Calculated properties

CsInTe4Zn2 (P2) was studied in DFT-HSE06, where its computed least direct gap equals 1.74 eV.
AlCl7Se (P1) was studied in r2SCAN+rVV10, where its density equals 2.47 g/cm³, its energy above competing phases equals -4 meV/atom and its cohesive energy equals 2.86 eV/atom.
Within PBEsol+DMFT at 600 K, paramagnetic, RhO2 (P42/mnm) (double counting: following, kelvin: 600) is found to have a paramagnet's gap by DMFT of 0.0 eV, a mass enhancement by DMFT of 1.3, an electronic heat capacity coefficient γ by DMFT, per formula unit of 6.3 mJ/(mol K²), a paramagnet's largest lasting local moment along one axis by DMFT of 0.3 μB and a largest instantaneous local moment along one axis by DMFT of 1.36 μB.
N5Na3Sn2Zr2 (P3m1) was studied in DFT-r2SCAN, where its density equals 5.09 g/cm³, its energy above competing phases equals 25 meV/atom and its cohesive energy equals 4.62 eV/atom.
Within r2SCAN+rVV10, CNb2O2 (R-3m) is found to have a computed band gap of 0.0 eV.
Within r2SCAN+U, Sr2CrMoO6 (I4/m) is found to have a computed band gap of 0.9 eV.
N2UV2 (R-3m) was studied in DFT-r2SCAN, where its density equals 10.30 g/cm³, its energy above competing phases equals 168 meV/atom, its cohesive energy equals 5.97 eV/atom and its states at Fermi level equals 0.81 per eV per atom.
MgSi2Zr2 (P4/mbm) was studied in DFT-r2SCAN, where its computed band gap equals 0.0 eV.